First-principles data

## Hf2WMo2C5 (R-3m), -1% biaxial strain in the (0001) plane
DFT (PBE) results
electronic DOS in a window of about ±0.2 eV centered on the Fermi energy: 0.447 states/eV per atom

## Ni₂OsSi (Fm3̄m, cubic)
DFT (PBEsol) results
electronic DOS in a window of about ±0.2 eV centered on the Fermi energy: 1.052 states/eV per atom
mean Fermi speed: 2.076 10⁵ m/s

## Ag₂Ba₂CSe (P6̄m2, hexagonal)
TPSS results
remark: doubtful
electronic DOS in a window of about ±0.2 eV centered on the Fermi energy: 0.090 states/eV per atom

## PbInNb₆ (Pm3̄, cubic), -3% biaxial strain parallel to (001)
DFT (PBEsol) results
electronic DOS in a window of about ±0.2 eV centered on the Fermi energy: 1.192 states/eV per atom
total energy per atom referenced to zero strain: 27.80 meV atom⁻¹
mean in-plane stress (negative in compression): -9.279 GPa